First-principles data

Task: estimate the r2SCAN+rVV10 with HSE06 band edges result for a Teᵢ center in tetradymite Bi₂Te₂S (in the growth that favours it most) (remark: further charges may be stable).
Answer: formation energy at the VBM for charge state -2 4.01 eV